Simulation summary

## Ga2SiTe (I-42d), -2% uniaxial strain along [001]
r²SCAN results
mean transverse strain: 0.631 %

## SrAgSCl (#129), uniaxial [001] strain of -1.2%
r²SCAN results
mean transverse strain: 0.402 %

## SiGe9 (#119), uniaxial [110] strain of +1.6%
HSE results
mean transverse strain: -0.400 %

## Hf2TiMnAl3 (#183), uniaxial [11-20] strain of +1%
r²SCAN results
remark: doubtful
mean transverse strain: -0.200 %

## Ti3C2N (#164), uniaxial [1-100] strain of +0.8%
r²SCAN results
mean transverse strain: -0.150 %

## beryllium selenide (BeSe) (#136), uniaxial [001] strain of -1%
r²SCAN results
mean transverse strain: 0.261 %

## ScZnAlO4 (R3m), -3.6% uniaxial strain along [0001]
r²SCAN results
mean transverse strain: 1.217 %

## Cd8S6SeTe (#160), uniaxial [0001] strain of -1%
r²SCAN results
mean transverse strain: 0.313 %